{"compound": "YPd3Ag2", "space_group": "Cmmm", "method": "r2SCAN", "interband part of Im ε(ω) at a photon energy of 0.5 eV": 34, "interband part of Im ε(ω) at a photon energy of 0.75 eV": 28, "interband part of Im ε(ω) at a photon energy of 1 eV": 12, "interband part of Im ε(ω) at a photon energy of 1.25 eV": 17, "interband part of Im ε(ω) at a photon energy of 1.5 eV": 22, "interband part of Im ε(ω) at a photon energy of 2 eV": 15}
{"compound": "Mg2Al2Te2Se3", "space_group": "P-3m1", "method": "r2SCAN + spin-orbit coupling", "valence-band spin splitting Δv [meV]": 0.00, "valence-band spin-splitting strength αv [eV Å]": 0.00, "spin splitting of the conduction band [meV]": 0.00, "spin-splitting coefficient α for conduction electrons [eV Å]": 0.00}
{"compound": "C14 PrMn2", "method": "r2SCAN", "average Bader volume of Pr [Å^3]": 23.3, "average Bader volume of Mn [Å^3]": 21.0}
{"compound": "TlHgIrF6", "space_group": "P-31c", "system": "193Ir Mössbauer spectrum", "method": "r2SCAN", "isomer shift at Ir nuclei with respect to a metallic Ir absorber [mm/s]": -2.72}
{"compound": "Hf2AlB2", "space_group": "Cmmm", "method": "r2SCAN", "shear modulus [GPa]": 135, "E-modulus [GPa]": 321, "transverse contraction ratio": 0.19, "calculated density [g/cm³]": 10.3, "bulk modulus of elasticity [GPa]": 173, "elastic anisotropy (universal index)": 0.70}
{"compound": "C20H10F8O4", "space_group": "P-1", "method": "r2SCAN+rVV10 shifted to the HSE06 gap", "static refractive index n(0)": 1.75, "optical dielectric constant": 3.07, "n at 589 nm": 1.82, "birefringence Δn at long wavelengths": 0.242, "birefringence (λ = 589 nm)": 0.318, "Abbe number Vd": 12}
{"compound": "Li2Tl2PuS4", "space_group": "C2/m", "method": "r2SCAN", "number of electrons in occupied 3p states per S atom": 4.7, "band center ε_3p − E_VBM of occupied S states [eV]": -2.02}
{"compound": "LaYbS3", "space_group": "Cmcm", "method": "r2SCAN", "average net Bader charge per La atom [e]": 1.94, "average net Bader charge per Yb atom [e]": 1.85, "average net Bader charge per S atom [e]": -1.26}
{"compound": "Li2GaVO4", "space_group": "P-1", "method": "r2SCAN+U", "hole eff. mass (2° from [011]) [m_0]": 4.8, "hole eff. mass (16° from [11−1]) [m_0]": 40}
{"compound": "rutile VO2", "space_group": "P42/mnm", "experiment": "VO2 (phase not stated): Debye temperature = 750 K (150 to 300 K, calorimetric, heat capacity)", "method": "r2SCAN+U", "ratio of bulk modulus to shear modulus": 2.02, "vl [km/s]": 9.68, "shear wave velocity [km/s]": 5.28, "mean sound speed [km/s]": 5.89, "Debye temperature (ΘD) [K]": 819, "lower limit of lattice thermal conductivity [W/(m K)]": 2.5}
{"compound": "Hf2IrPd", "space_group": "Cmcm", "method": "r2SCAN", "L*": 75, "colour parameter a*": 2, "CIELAB b*": 8, "CIELAB chroma C*": 8}
{"compound": "MgNi2Fe3Sb(PO4)6", "space_group": "P1", "method": "r2SCAN+U", "number of electrons in occupied 5p states per Sb atom": 1.1, "band center ε_5p − E_VBM of occupied Sb states [eV]": -9.17, "number of electrons in occupied 3p states per P atom": 1.0, "band center ε_3p − E_VBM of occupied P states [eV]": -7.18, "number of electrons in occupied 2p states per O atom": 5.1, "band center ε_2p − E_VBM of occupied O states [eV]": -5.04}
{"compound": "BaSr2Ge3O9", "space_group": "P-1", "method": "r2SCAN", "average net Bader charge per Ba atom [e]": 1.65, "average net Bader charge per Sr atom [e]": 1.67, "average net Bader charge per Ge atom [e]": 2.41, "average net Bader charge per O atom [e]": -1.36}
{"compound": "NH4B11O16(OH)2", "space_group": "C2/c", "method": "r2SCAN+rVV10", "average Bader volume of N [Å^3]": 15.2, "average Bader volume of H [Å^3]": 2.4, "average Bader volume of B [Å^3]": 1.5, "average Bader volume of O [Å^3]": 16.5}
{"compound": "TaNb14Mo", "space_group": "P4/mmm", "method": "r2SCAN", "average Bader volume of Ta [Å^3]": 19.4, "average Bader volume of Nb [Å^3]": 17.6, "average Bader volume of Mo [Å^3]": 19.6}
{"compound": "μ-Nb6Fe7", "space_group": "R-3m", "method": "r2SCAN", "average volume per atom [A^3/atom]": 14.5}